Simulation summary

Ca$_{3}$Al$_{2}$O$_{6}$ (#161), (01-12) face by DFT (r2SCAN) → surface energy 1.3 J/m²
V5Si3N (P63/mcm), (10-11) surface by DFT (r2SCAN) → surface energy 2.4 J/m²
Ba3InAs3 (Pnma), (102) surface by r²SCAN+rVV10 → surface energy 0.6 J/m²
Ni2Ga (P63/mmc), (0001) surface, no spin by DFT (r2SCAN) → surface energy 1.8 J/m²
Sr$_{4}$BiAsO (#107), (103) face by r²SCAN+rVV10 (remark: may be polar) → surface energy 0.9 J/m²
Rb2PdO2 (Immm), (112) surface by DFT (r2SCAN) → surface energy 0.6 J/m²
MnNi$_{6}$Ge (#225), (111) face by DFT (r2SCAN) → surface energy 1.9 J/m²
Cu$_{2}$ZnSiTe$_{3}$S (#1), (010) face by DFT (r2SCAN) → surface energy 0.4 J/m²
CaGe6N8 (Imm2), (301) surface by DFT (r2SCAN) → surface energy 1.5 J/m²
Ag$_{2}$CdSiTe$_{2}$Se$_{2}$ (#5), (310) face by r²SCAN+rVV10 → surface energy 0.4 J/m²
Fe$_{7}$InN$_{2}$ (#225), (110) face by DFT (r2SCAN) → surface energy 1.6 J/m²
Tb$_{3}$Ga$_{8}$ (#71), (107) face by DFT (r2SCAN) → surface energy 0.9 J/m²